Simulation summary

Within PBE0-D3(BJ), the gas-phase reaction SiF2(CH3)2 → SiF2CH2 + CH4 (remark: not checked against measurements) is found to have an enthalpy of reaction at 298 K of 289.3 kJ/mol and an entropy of reaction at 298 K and 1 bar of 139 J/(mol K).
the gas-phase reaction AlH2(Me-amd) → AlH(Me-amd) + H (Me-amd: N,N'-dimethylacetamidinate) was studied in CCSD(T)//PBE0-D3(BJ) (remark: not checked against measurements), where its enthalpy of reaction at 298 K equals 365.9 kJ/mol.
the gas-phase reaction Ta(NtBu)(OiPr)3 → Ta(NtBu)H(OiPr)2 + Me2CO was studied in r2SCAN-D4//PBE0-D3(BJ) (remark: not checked against measurements), where its enthalpy of reaction at 298 K equals 200.4 kJ/mol.
the gas-phase reaction Al(CH3CH(CH2)CH3)2(hfac) → Al(CH3CH(CH2)CH3)(hfac)(CH3) + CH3CHCH2 (hfac: hexafluoroacetylacetonate) was studied in PBE0-D3(BJ) (remark: not checked against measurements), where its enthalpy of reaction at 298 K equals 87.7 kJ/mol and its entropy of reaction at 298 K and 1 bar equals 202 J/(mol K).
Within PBE0-D3(BJ), the gas-phase reaction Rh(EtCp)(cod) → Rh(cyclo[C(CH2)CHCHCHCH])(cod) + CH3 (cod: 1,5-cyclooctadiene) (remark: not checked against measurements) is found to have an enthalpy of reaction at 298 K of 321.1 kJ/mol and an entropy of reaction at 298 K and 1 bar of 172 J/(mol K).
the gas-phase ligand exchange Ir(MeCp)(chd) + AlH3 → IrH(chd) + AlH2(MeCp) (chd: 1,3-cyclohexadiene) was studied in ωB97M-V//ωB97X-D3(BJ) (remark: not checked against measurements), where its ΔH_rxn at 298 K equals 162.1 kJ/mol, its ΔG of reaction at 100 °C and 1 bar equals 141.8 kJ/mol, its ΔG of reaction at 200 °C and 1 bar equals 136.1 kJ/mol, its ΔG of reaction at 300 °C and 1 bar equals 130.3 kJ/mol and its ΔG of reaction at 400 °C and 1 bar equals 124.5 kJ/mol.
Within ωB97M-V//ωB97X-D3(BJ), the gas-phase reaction Hf(CH3O)(MeCp)2(CH3) + cyclo[NHSiH2NHSiH2] → Hf(NHSiH2NHSiH2CH3)(CH3O)(MeCp)2 (second reactant: a molecular model of a silazane ring of two Si; surface modeled: silicon nitride) (remark: not checked against measurements; a structure keeps a stray imaginary mode) is found to have a ΔH_rxn at 298 K of -141.4 kJ/mol, a ΔG of reaction at 100 °C and 1 bar of -74.0 kJ/mol, a ΔG of reaction at 200 °C and 1 bar of -55.1 kJ/mol, a ΔG of reaction at 300 °C and 1 bar of -36.2 kJ/mol and a ΔG of reaction at 400 °C and 1 bar of -17.4 kJ/mol.
Within r2SCAN-D4//PBE0-D3(BJ), the gas-phase reaction Nb(OMe)5 + NH3 → Nb(NH2)(OMe)4 + MeOH (remark: not checked against measurements) is found to have an enthalpy of reaction at 298 K of 51.2 kJ/mol.
the gas-phase reaction Cd(NEtMe)2 → CdH(NEtMe) + MeN=CHMe was studied in PBE0-D3(BJ) (remark: not checked against measurements), where its enthalpy of reaction at 298 K equals 54.4 kJ/mol and its entropy of reaction at 298 K and 1 bar equals 169 J/(mol K).
the gas-phase reaction HfI4 + B(OH)(OSiH3)2 → Hf(OB(OSiH3)2)I3 + HI (second reactant: a molecular model of boron's hydroxyl; surface modeled: silica) was studied in r2SCAN-D4//ωB97X-D3(BJ) (remark: not checked against measurements; the new group bends back onto the metal, which a surface may not allow), where its ΔH_rxn at 298 K equals -10.3 kJ/mol.
the gas-phase ligand-exchange reaction MoCl5 + SiH2Cl2 → MoHCl4 + SiHCl3 was studied in PBE0-D3(BJ)//ωB97X-D3(BJ) (remark: not checked against measurements), where its ΔH_rxn at 298 K equals -36.6 kJ/mol.
Within PBE0-D3(BJ)//ωB97X-D3(BJ), the gas-phase protolysis BCl3 + (CH3)2NNH2 → BCl2NHN(CH3)2 + HCl is found to have a ΔH_rxn at 298 K of -56.3 kJ/mol.